[DFT-PBEsol] rock-salt LuN: electronic DOS in a window of about ±0.4 eV centered on the Fermi energy = 0.049 states/eV per atom, G_Hill = 152.9 GPa, Hill-averaged Young's modulus = 359.7 GPa, C11 = 401.1 GPa, C12 = 77.01 GPa, C44 = 147.1 GPa